Li$_{2}$HfO$_{3}$ (lithium metahafnate) (Immm) | HSE06 | calculated E$_{gap}$: 5.7 eV
Rb$_{2}$Cu$_{2}$TiSe$_{4}$ (P222) | r2SCAN | first-stage gravimetric selenium release capacity: 11.9 %
K$_{2}$NiTe$_{2}$ (Immm) | r2SCAN+rVV10 | total magnetic moment per atom: 0.0 μ_B/atom
EuMgAu (Pnma) | PBE | K$_{0}$: 47 GPa
GeBr$_{3}$ (C2/m) | r2SCAN+D4 | calculated E$_{g}$^dir: 3.11 eV
KLi4BaSb3 (P4/mmm) | r2SCAN+rVV10 | atomic volume: 25 Å^3/atom
Li$_{2}$CrCl$_{4}$ (Cmmm) | r2SCAN+U | maximum atomic magnetic moment μ$_{max}$: 3.47 μB | magnetisation μ$_{0M}$: 0.00 T | energy of the lowest non-ferromagnetic order relative to the ferromagnetic state: -10 meV per magnetic atom
LuWN$_{3}$ (Pna2$_{1}$) | HSE06 | calculated E$_{g}$^dir: 2.22 eV
LiCdF3 (R3c) | r2SCAN+D4 | E$_{f}$: -2.7 eV/atom
Fe$_{2}$O$_{3}$ (diiron trioxide) (C2/c) | HSE06+D3 | maximum atomic magnetic moment μ$_{max}$: 3.95 μB | magnetisation μ$_{0M}$: 0.00 T | energy of the lowest non-ferromagnetic order relative to the ferromagnetic state: -263 meV per magnetic atom; vs observed: Fe2O3 (spinel, Fd-3m): saturation magnetisation = 0.524 T (cation-deficient spinel, varies with heat treatment and atmosphere); Fe2O3 (α, corundum, R-3c): ordered moment = 5 μB (for Fe)
HgTeS$_{3}$ (Pnma) | r2SCAN+rVV10 (remark: the crystal is unstable) | −ΔE$_{rxn}$ for O$_{2}$ uptake: 3.85 eV per molecule
Li$_{2}$Hf$_{3}$Os$_{2}$In$_{2}$ (I4/mmm) | r2SCAN | modulus of rigidity: 62 GPa | Young's modulus E: 148 GPa